Simulation summary

gas-phase ligand exchange Al(CH3CH(CH3)O)(CH3)2 + GeH4 → AlH(CH3CH(CH3)O)(CH3) + GeH3CH3 / r2SCAN-D4//ωB97X-D3(BJ) (remark: not checked against measurements) / reaction enthalpy at 298 K: 19.8 kJ/mol